| Compound | Symmetry | Functional | Result |
|---|---|---|---|
| Ag₂FeGaO₄ | P3̄m1, no. 164 | r2SCAN+U | centroid of the Ag-projected phonon DOS 123 1/cm; centroid of the Fe-projected phonon DOS 245 1/cm; centroid of the Ga-projected phonon DOS 229 1/cm; centroid of the O-projected phonon DOS 451 1/cm |
| full-Heusler Co₂FeGa | - | r2SCAN | maximum phonon wavenumber 301 1/cm; mean vibrational frequency 218 1/cm; Debye temperature Θ_D based on the mean phonon frequency ⟨ω⟩ 418 K; width of the widest forbidden frequency range between phonon bands 0 1/cm; ZPE 40.5 meV/atom; isochoric specific heat capacity (298 K) 0.372 kJ/(kg K) |